First-principles data

TiHf$_3$C$_2$N$_2$ in Pmm2, no. 25, keeping the Hf$_3$ZrC$_2$N$_2$ lattice
functional: hybrid DFT (HSE06)
calculated band gap: 0.0 eV

Al$_3$GaIn$_3$As$_7$ in R3m, no. 160
functional: hybrid DFT (HSE06)
calculated band gap: 1.0 eV

BTe in R-3m, no. 166
functional: HSE06+D3(BJ)
calculated band gap: 2.1 eV

NbTi3N4 in Pmmm, on the lattice of HfTi3N4
functional: hybrid DFT (HSE06)
calculated band gap: 0.0 eV